Simulation summary

Within r²SCAN, Reuss's bound at 300 K, WTcSb (space group F-43m) is found to have a Reuss bulk modulus K_R at room temperature (r2SCAN) of 199 GPa.
hexagonal Os2Y2I (space group P-6m2) was studied in r²SCAN+rVV10, where its D_calc equals 8.65 g cm⁻³, its formation energy ΔE_cp relative to the most competing phases equals 89 meV atom⁻¹, its cohesive energy (E_coh) equals 6.06 eV atom⁻¹ and its density of states at the Fermi level equals 1.02 per eV per atom.
Within r²SCAN+rVV10, trigonal ZnCaI (space group P-3m1) is found to have an E_f of -1.0 eV atom⁻¹.
Ti4RhAg (space group P4/mmm) was studied in r2SCAN, where its electrical resistivity at 300 K equals 24 μΩ·cm.